{"compound": "bixbyite In2O3", "space_group": "Ia-3", "system": "vacancy of In next to a vacancy of O, charge 0, spin 1/2, on the In site with 6 O at a mean 2.19 Å, about C1 symmetry, nucleus: In with 6 O at 2.11 to 2.22 Å, 4.66 Å from the atom with the most spin", "method": "DD-PBE0 on HSE06 geometries", "remark": "this charge is never the stable one", "CQ(¹¹⁵In) [MHz]": 186, "N↑ − N↓ in the atom's Voronoi cell [electrons]": 0.000}